Computed values

With r2SCAN meta-GGA, we obtain for a tetragonal Ir8Co(100) slab in I4/mmm (slab thickness = 8.0 Å) a density of states N(E) averaged over approximately E_F ± 0.2 eV of 1.105 states/eV per atom, a spin polarization around the Fermi energy of -3.15 % and a maximum local spin moment of 1.969 μB.
Calculations on the (001) surface of ZrTa8Nb2 in C2/m (7.1 Å film) with MVS yield a density of states N(E) averaged over approximately E_F ± 0.2 eV of 1.011 states/eV per atom.
Calculations on a trigonal NiPtBi2(10-10) slab in P-3m1 (slab thickness = 11.1 Å) with vdW-DF-C09 yield a density of states N(E) averaged over approximately E_F ± 0.2 eV of 0.612 states/eV per atom.
Calculations on the (10-10) surface of Y3AuAl3Ge2 in P-62m (18.1 Å film) with HSE06 hybrid DFT yield a density of states N(E) averaged over approximately E_F ± 0.2 eV of 0.358 states/eV per atom.
With rMS-RPBEl, we obtain for ScSe in P-6m2 a density of states N(E) averaged over approximately E_F ± 0.2 eV of 1.328 states/eV per atom and an average Fermi velocity of 2.416 10⁵ m/s.
With HSE06 hybrid DFT, we obtain for the (10-10) surface of Y2SnC in P63/mmc (12.4 Å film) (remark: doubtful) a density of states N(E) averaged over approximately E_F ± 0.2 eV of 0.278 states/eV per atom.
Calculations on a tetragonal SrAuCuGe2(100) slab in I-4m2 (slab thickness = 8.7 Å) with r²SCAN+SOC (remark: doubtful) yield a density of states N(E) averaged over approximately E_F ± 0.2 eV of 0.381 states/eV per atom.
With HSE06 hybrid DFT, we obtain for an α-VIr(100) slab (slab thickness = 11.5 Å) a density of states N(E) averaged over approximately E_F ± 0.2 eV of 0.568 states/eV per atom.
Calculations on cubic MgYNiCu in F-43m with r²SCAN+rVV10 yield a density of states N(E) averaged over approximately E_F ± 0.2 eV of 0.652 states/eV per atom and an average Fermi velocity of 5.654 10⁵ m/s.
Calculations on a tetragonal Y5RhAu4(110) slab in P4/mmm (slab thickness = 7.5 Å) with HSE06 hybrid DFT yield a density of states N(E) averaged over approximately E_F ± 0.2 eV of 0.603 states/eV per atom.
With GGA-PBEsol, we obtain for an orthorhombic Ta4Pd(010) slab in Fmmm (slab thickness = 6.7 Å) a density of states N(E) averaged over approximately E_F ± 0.2 eV of 0.935 states/eV per atom.
Calculations on a monoclinic Ag2Al(010) slab in P21/m (slab thickness = 7.5 Å) with TM yield a density of states N(E) averaged over approximately E_F ± 0.2 eV of 0.276 states/eV per atom.
Calculations on cubic Zr in Fm-3m with HSE06 hybrid DFT yield a density of states N(E) averaged over approximately E_F ± 0.2 eV of 1.175 states/eV per atom and an average Fermi velocity of 5.517 10⁵ m/s.
Calculations on a 2D sheet of monoclinic HfVS2Se2 in Pm (1 layer thick) with HISS yield a density of states N(E) averaged over approximately E_F ± 0.2 eV of 0.209 states/eV per atom, a spin polarization around the Fermi energy of 46.22 % and a maximum local spin moment of 1.715 μB.
Calculations on a tetragonal ordered Mg0.5Zn0.5La(110) slab in P4/mmm (slab thickness = 8.0 Å) with GGA-PBEsol (remark: doubtful) yield a density of states N(E) averaged over approximately E_F ± 0.2 eV of 1.075 states/eV per atom.
With GGA-PBEsol, we obtain for orthorhombic SrCaInN in Cmcm a density of states N(E) averaged over approximately E_F ± 0.2 eV of 0.337 states/eV per atom.